First-principles data

When monoclinic Fe3V4Y2C3 (C2/c) is calculated with DFT-r2SCAN, the avg. Bader charge (Y) is 1.64 e, the avg. Bader charge (V) is 1.12 e, the avg. Bader charge (Fe) is -0.78 e and the avg. Bader charge (C) is -1.81 e.
When orthorhombic Sr4AsS2 (Cmcm) is calculated with r2SCAN+rVV10, the avg. Bader charge (Sr) is 1.38 e, the avg. Bader charge (As) is -2.07 e and the avg. Bader charge (S) is -1.57 e.
When tetragonal ZnNaK2H5 (I4/mcm) is calculated with DFT-r2SCAN, the avg. Bader charge (K) is 0.78 e, the avg. Bader charge (Na) is 0.88 e, the avg. Bader charge (Zn) is 0.57 e and the avg. Bader charge (H) is -0.60 e.
We ran r2SCAN+rVV10 on monoclinic Pm2PrCs3S6 (C2/m) and found that its avg. Bader charge (Cs) is 0.79 e, its avg. Bader charge (Pr) is 1.97 e, its avg. Bader charge (Pm) is 1.96 e and its avg. Bader charge (S) is -1.38 e.
We ran r2SCAN+rVV10 on BaGa2I8 (C2/m) and found that its avg. Bader charge (Ba) is 1.55 e, its avg. Bader charge (Ga) is 1.06 e and its avg. Bader charge (I) is -0.46 e.
When orthorhombic Ba3AsBr2 (Immm) is calculated with r2SCAN+rVV10, the avg. Bader charge (Ba) is 1.28 e, the avg. Bader charge (As) is -1.97 e and the avg. Bader charge (Br) is -0.93 e.
We ran DFT-r2SCAN on tetragonal Zr2HfSi2 (P4/mbm) and found that its avg. Bader charge (Hf) is 0.86 e, its avg. Bader charge (Zr) is 1.25 e and its avg. Bader charge (Si) is -1.67 e.
We ran DFT-r2SCAN on rhombohedral IrCdBa3O6 (R-3c) and found that its avg. Bader charge (Ba) is 1.54 e, its avg. Bader charge (Cd) is 1.16 e, its avg. Bader charge (Ir) is 1.63 e and its avg. Bader charge (O) is -1.24 e.
We ran DFT-r2SCAN on monoclinic ZnAt2O6 (P2_1) and found that its avg. Bader charge (Zn) is 1.43 e, its avg. Bader charge (At) is 2.77 e and its avg. Bader charge (O) is -1.16 e.
We ran r2SCAN+rVV10 on monoclinic GaY5Se5 (C2/m) and found that its avg. Bader charge (Y) is 1.81 e, its avg. Bader charge (Ga) is -2.06 e and its avg. Bader charge (Se) is -1.40 e.
When cubic PdFr2Br6 (Fm-3m) is calculated with r2SCAN+rVV10, the avg. Bader charge (Fr) is 0.85 e, the avg. Bader charge (Pd) is 0.73 e and the avg. Bader charge (Br) is -0.41 e.
We ran DFT-r2SCAN on orthorhombic GaPtRuMg (Pmmm) and found that its avg. Bader charge (Mg) is 1.62 e, its avg. Bader charge (Ru) is -0.76 e, its avg. Bader charge (Pt) is -1.34 e and its avg. Bader charge (Ga) is 0.48 e.